DFT (PBE) gives α-germanium telluride (R3m, No. 160) a lowest zone-centre optic mode frequency (negative when imaginary) of 109.7 1/cm.
As measured, Ge (diamond, Fd-3m) at ambient pressure has a highest zone-centre phonon of 300.7 cm⁻¹ (single crystal, 298 K, Raman scattering). GFN1-xTB (tight binding) predicts that germanium-IV (at 3 GPa) (remark: without LO-TO splitting) has a highest-frequency Γ mode without LO–TO splitting of 232 1/cm.
RPBE predicts that half-Heusler HfNiSi (+2.25% uniaxial strain along [001], other dimensions held) has a strain-induced change in total energy of 6.260 meV atom⁻¹ and a longitudinal stress in uniaxial tension (+) or compression (−) of 5.274 GPa.
DFT (PBEsol) gives zirconium germanate (ZrGeO4) (P-4m2, No. 115) a length of lattice vector a of 3.434 Å, a unit-cell parameter c of 5.369 Å, a crystallographic density Dx of 5.976 g/cm³, a mean nearest-neighbour distance of 1.951 Å, a d_min(Ge–first shell) of 1.919 Å and a longest center-to-vertex distance in the Ge coordination polyhedron of 1.919 Å.
DFT (PBE) predicts that Fe2CoNi (Pmm2, No. 25) (+1.2% shear strain between [001] and [010]) has a net magnetization of 1.82 μB per atom.
GW (G₀W₀@PBE) gives H2YGaO4 (Pm) (-3% biaxial strain in the (001) plane) a computed Eg of 5.24 eV.
GFN1-xTB (tight binding) predicts that W2MoNbSe8 (P3m1, No. 156) (at 4 GPa) has a D(E) averaged from about 0.4 eV below to about 0.4 eV above EF of 0.294 states/eV per atom.
PET-OMAD-S+D3(BJ) (machine-learned potential) gives TiSiC2 (R3m, No. 160) a formation enthalpy of -0.06 eV per atom.